Computed values

At the r²SCAN+rVV10 level, M'-GdTaO₄(111̄) on a monoclinic HfO₂(111̄) substrate shows a separation work of 2.09 J/m², a shortest nearest-neighbour distance across the interface of 1.93 Å and an interfacial dipole shift of -0.30 eV.

At the r²SCAN+rVV10 level, orthorhombic La₄O₄Se₃(110) on a cubic AgSbF₆(110) substrate shows a separation work of 1.11 J/m², a shortest nearest-neighbour distance across the interface of 1.88 Å and an interfacial dipole shift of -0.73 eV.

According to r²SCAN+rVV10, P-4m2 CdZnTe2(100) [zincblende (110)] on Pnma BaH2(001) has a separation work of 0.71 J/m², a shortest nearest-neighbour distance across the interface of 1.83 Å and an interfacial dipole shift of 2.16 eV.

According to r²SCAN+rVV10, cubic BaSe(100) on a ferroelectric orthorhombic HfO₂(100) substrate has a separation work of 0.66 J/m², a shortest nearest-neighbour distance across the interface of 2.71 Å and an interfacial dipole shift of -1.36 eV.